We ran r2SCAN ΔSCF on r2SCAN+rVV10 geometries on a surface Hf atom (bonded to 4 O and 2 F, and to F of the adsorbate; 1.0 Å below the adsorbate-free surface's top heavy atom) beside intact adsorbed SiF4 on fluorinated monoclinic HfO2(001) with 7.6 × 10¹⁴ bridging F atoms/cm² (at a coverage of 0.95/nm²) (remark: its lab check passed, but had no case like this; one of several forms of this termination; the surface is metastable, as it has a lower form; its calibration, in a metal, may not carry over; at best metastable, as a reacted form is lower; less sure for a transition metal in a compound) and found that its core-level Hf 4f7/2 binding energy (from the vacuum level of the adsorbate-free surface, calibrated to one measured line) is 23.44 eV.
We ran r2SCAN ΔSCF on r2SCAN+rVV10 geometries on a Hf atom (bonded to 4 Cl, and to O of the surface) of intact adsorbed HfCl4 on clean h-La2O3(0001) surface (at a coverage of 0.83/nm²) (remark: its lab check passed, but had no case like this; its calibration, in a metal, may not carry over; a little less sure, as it converged slowly; less sure for a transition metal in a compound) and found that its core-level Hf 4f7/2 binding energy (from the vacuum level of the adsorbate-free surface, calibrated to one measured line) is 21.59 eV.
When a Hf atom (in C10H10ClHf; bonded to Cl and 10 C, and to O of the surface) of reacted HfCp2Cl2 (split into C10H10ClHf (on O) and Cl (on Zr)) on hydroxylated monoclinic ZrO2(-111), with 4.5 bridging OH per nm² (coverage 0.75 per nm²) is calculated with r2SCAN ΔSCF on r2SCAN+rVV10 geometries (remark: its lab check passed, but had no case like this; its calibration, in a metal, may not carry over; other products may be lower; less sure for a transition metal in a compound), the core-level Hf 4f7/2 binding energy (from the vacuum level of the adsorbate-free surface, calibrated to one measured line) is 21.57 eV.
When a Hf atom (bonded to 4 N, and to 2 Ru of the surface) of intact adsorbed Hf(NEt2)4 on bare (0001)-oriented ruthenium surface (at a coverage of 0.63/nm²) is calculated with r2SCAN ΔSCF on r2SCAN+rVV10 geometries (remark: its lab check passed, but had no case like this; its calibration, in a metal, may not carry over; less sure for a transition metal in a compound), the core-level Hf 4f7/2 binding energy (from the Fermi level, calibrated to one measured line) is 15.30 eV.
When a Hf atom (in C9H24HfN3; bonded to 3 N, and to 2 O of the surface) of the adsorbed product of the step O-H* + Hf(NEtMe)4 → O-Hf(NEtMe)3* + HNEtMe on hydroxylated hexagonal (wurtzite) ZnO(10-10) with terminal OH at 3.0, bridging OH at 3.0 and H2O at 3.0 per nm² (at a coverage of 0.75/nm²) is calculated with PBEsol ΔSCF on r2SCAN+rVV10 geometries (remark: its lab check passed, but had no case like this; its calibration, in a metal, may not carry over; the product may have lower forms; less sure for a transition metal in a compound), the core-level Hf 4f7/2 binding energy (from the vacuum level of the adsorbate-free surface, calibrated to one measured line) is 19.54 eV.
We ran PBEsol ΔSCF on r2SCAN+rVV10 geometries on a Hf atom (in a molecule with no bond to the surface; bonded to 4 N) of intact adsorbed Hf(NEtMe)4 on α-cristobalite SiO2(101) with 2.4 OSiMe3 and 2.4 OH per nm² (coverage 0.61 per nm²) (remark: its lab check passed, but had no case like this; one of several forms of this termination; its calibration, in a metal, may not carry over; less sure for a transition metal in a compound) and found that its core-level Hf 4f7/2 binding energy (from the vacuum level of the adsorbate-free surface, calibrated to one measured line) is 19.23 eV.
When a Hf atom (bonded to 4 Cl, and to F of the surface) of intact adsorbed HfCl4 on fluorine-terminated anatase TiO2(101) with 5.2 terminal and 5.2 bridging F atoms per square nanometre (at a coverage of 0.86/nm²) is calculated with HSE06 ΔSCF on r2SCAN+rVV10 geometries (remark: its lab check passed, but had no case like this; its calibration, in a metal, may not carry over; less sure for a transition metal in a compound), the core-level Hf 4f7/2 binding energy (from the vacuum level of the adsorbate-free surface, calibrated to one measured line) is 22.95 eV.